{"formula": "O8P2PtSr", "sg": "C2/m", "xc": "r2SCAN shifted to the HSE06 gap", "refractive index at 589 nm (at 21° from a)": 1.85, "refractive index at 589 nm (along b)": 1.90, "refractive index at 589 nm (at 17° from c)": 1.94}
{"formula": "Ca3La2Rh2", "sg": "C2/m", "xc": "DFT-r2SCAN", "permittivity at 633 nm (ε1)": -0.29, "permittivity at 633 nm (ε2)": 16}
{"formula": "Co5PdS8", "sg": "F-43m", "xc": "DFT-HSE06", "computed gap of one spin [eV]": 1.48}
{"formula": "LaSbSe", "sg": "Imm2", "xc": "r2SCAN+rVV10", "mean Bader charge (La) [e]": 1.74, "mean Bader charge (Sb) [e]": -0.49, "mean Bader charge (Se) [e]": -1.25}